Calculated properties

Compound, Space group, Functional, Result
LiBrO4·H2O, #15, DFT (r2SCAN), density-of-states mass of conduction electrons 0.88 m_e; effective density of states at the conduction band edge at 300 K 2.1e+19 per cm³; ΔE to next CB 0.48 eV; valence-band hole effective mass 8.3 m_e; DOS effective mass m*_DOS (holes) 16 m_e; valence band effective density of states Nv at 300 K 1.7e+21 per cm³
KTaSiO5, #15, DFT (r2SCAN), VB1–VB2 splitting 0.04 eV
La5Au intermetallic, #123, DFT (r2SCAN), ε2 at 3 eV excluding the intraband (Drude) term 7.9; ε2 at 5 eV excluding the intraband (Drude) term 4.2
BaZnGa intermetallic, #44, DFT (r2SCAN), electric field gradient (EFG) Vzz at zinc nuclei 8.38 ×10²¹ V/m²; Zn-site field-gradient asymmetry parameter 0.29; magnitude of the Zn quadrupole coupling constant 24.7 MHz; highest zero-field quadrupole resonance frequency of the Zn nuclei 7.30 MHz; electric field gradient (EFG) Vzz at gallium nuclei 2.14 ×10²¹ V/m²; Ga-site field-gradient asymmetry parameter 0.37